- hexagonal barium cobaltite: r²SCAN ΔHf -2.05 eV per atom
- LiCrVO4 (Imma): derived from the RPA on the spins' coupling (on r²SCAN+U's orbitals) RPA energy of the ferromagnetic state relative to the most stable antiparallel order 16 meV per magnetic atom
- MgMnTi2O6 (R3): HSE06 maximum local magnetic moment 4.16 μB, magnetization 0.00 T, ferromagnetic stabilization energy relative to the lowest competing magnetic order -3 meV per magnetic atom
- ordered MgTe0.75Se0.25 (Pmn2_1), (110) face: r²SCAN surface energy per unit area 0.38 J m-2
- SmRhGe3 (I4mm): r²SCAN (remark: 4f moments left out) total magnetic moment per atom 0.00 μ_B/atom
- cadmium tin phosphide chalcopyrite, (101) face: r²SCAN+rVV10 surface energy per unit area 0.82 J m-2
- Li2MgBr4 (Cmmm): AFQMC on cohesion (against r²SCAN+rVV10) ΔE_coh (AFQMC − DFT) -0.01 eV per atom
- Ti2ReAl3 (P6_3/mmc), double counting: fixed, bands: pbesol, kelvin: 600: PBEsol+DMFT at 600 K with a fixed double counting magnetic-ion contribution to the states at the poorer edge of the DMFT gap (0 if there is no gap or a wide band sets it) 0.00 %